titanium monosilicide (Pnma, orthorhombic), freestanding 0.82-nm-diameter nanowire oriented along the [001] direction, modeled as a periodic Ti$_{9}$Si$_{9}$ cell of 18 atoms by RPBE on rescaled r²SCAN geometries → electronic density of states at the Fermi energy, N(E$_{F}$) 0.563 states/(eV atom)
Al$_{3}$Ir (P6$_{3}$/mmc, hexagonal), isolated 1.94 nm thick (10$\bar{1}$0) slab, 16-atomic-layer slab with two Al-terminated surfaces by PBEsol on rescaled r²SCAN geometries (remark: partly reconstructed from the ideal cut) → electronic density of states at the Fermi energy, N(E$_{F}$) 0.198 states/(eV atom)
CaSi (Cmcm), antisite disorder, long-range order parameter 0.75, where 1 is ordered and 0 random by PBEsol (remark: the lattice partly rebuilt itself on relaxing; a cell changed shape, which a film might not allow) → electronic density of states at the Fermi energy, N(E$_{F}$) 0.38 states/(eV atom), energy per atom relative to the perfect crystal 0.197 eV atom⁻¹
titanium (P6$_{3}$/mmc, hexagonal), isolated 1.78 nm thick (10$\bar{1}$0) slab, 14-atomic-layer slab, Ti-terminated on both sides with an unrelaxed first interlayer spacing of 0.85 Å by r2SCAN (remark: magnetic here, unlike the bulk, perhaps spuriously; functionals differ widely on its moments; the density wasn't fully converged; its bands differ slightly from the self-consistent ones) → electronic density of states at the Fermi energy, N(E$_{F}$) 0.897 states/(eV atom)
IrAl (Pm$\bar{3}$m, cubic), randomly distributed substitutional F on Ir sites, 24% of Ir sites, equivalent to 11.8 per 100 total lattice sites by r²SCAN on PBEsol geometries (remark: the lattice partly rebuilt itself on relaxing; not fully relaxed) → electronic density of states at the Fermi energy, N(E$_{F}$) 0.21 states/(eV atom)
tungsten (Im$\bar{3}$m, cubic), randomly distributed substitutional Ti on W sites, 12.0 defects per 100 lattice sites by LDA on PBEsol geometries → electronic density of states at the Fermi energy, N(E$_{F}$) 0.40 states/(eV atom)
scandium trialuminide (Pm$\bar{3}$m, cubic), randomly distributed substitutional Ru on Al sites, 16% of Al sites, equivalent to 12.0 per 100 total lattice sites by r²SCAN on PBEsol geometries → electronic density of states at the Fermi energy, N(E$_{F}$) 0.43 states/(eV atom)
HfSi2 (Cmcm), free-standing 0.41 nm diameter [001] nanowire, 3 atoms per repeat, as HfSi2 by PBEsol + non-self-consistent spin-orbit coupling on rescaled r²SCAN geometries (remark: functionals differ widely on its moments) → electronic density of states at the Fermi energy, N(E$_{F}$) 0.937 states/(eV atom)
molybdenum phosphide (P$\bar{6}$m2, hexagonal), isolated 0.65 nm thick (11$\bar{2}$0) slab, 4-atomic-layer slab, ordered O adsorption on the top side at a coverage of 5.6 × 10¹⁴ atoms/cm² by RPBE on rescaled r²SCAN geometries (remark: a lower magnetic state may have been missed; functionals differ widely on its moments) → density of states at the Fermi energy per conductor atom 0.481 states/(eV atom)
Al$_{3}$Y (P6$_{3}$/mmc, hexagonal), randomly distributed substitutional Y on Al sites, 8% of Al sites, equivalent to 6.2 per 100 total lattice sites by r²SCAN on PBEsol geometries → electronic density of states at the Fermi energy, N(E$_{F}$) 0.42 states/(eV atom)
nickel monoaluminide (Pm$\bar{3}$m, cubic), randomly distributed substitutional Cu on Ni sites, 24% of Ni sites, equivalent to 11.8 per 100 total lattice sites by LDA on PBEsol geometries → electronic density of states at the Fermi energy, N(E$_{F}$) 0.30 states/(eV atom)
rhodium metal (Fm$\bar{3}$m, cubic), randomly distributed substitutional Pt on Rh sites, 5.8 defects per 100 lattice sites by LDA on PBEsol geometries → electronic density of states at the Fermi energy, N(E$_{F}$) 1.2 states/(eV atom)
cobalt (P6$_{3}$/mmc, hexagonal), isolated 0.79 nm thick (0001) slab, 4-atomic-layer slab, ordered F adsorption on the top side at a coverage of 9.6 × 10¹⁴ atoms/cm² by PBEsol (remark: a lower magnetic state may have been missed) → density of states at the Fermi energy per conductor atom 0.946 states/(eV atom)
cobalt disilicide (Fm$\bar{3}$m, cubic), randomly distributed substitutional Pd on Co sites, 9% of Co sites, equivalent to 2.9 per 100 total lattice sites by LDA on PBEsol geometries → electronic density of states at the Fermi energy, N(E$_{F}$) 0.30 states/(eV atom)
platinum (Fm$\bar{3}$m, cubic), isolated 1.13 nm thick (111) slab, 5-atomic-layer slab, ordered H adsorption on the top side at a coverage of 7.5 × 10¹⁴ atoms/cm² by PBEsol + non-self-consistent spin-orbit coupling → density of states at the Fermi energy per conductor atom 1.90 states/(eV atom)
Al$_{2}$Sc (Fd$\bar{3}$m, cubic), isolated 2.84 nm thick (111) slab, 25 atomic layers thick, Al surface and Sc subsurface layers on each side, 1.64 Å apart before relaxation by r2SCAN → electronic density of states at the Fermi energy, N(E$_{F}$) 0.504 states/(eV atom)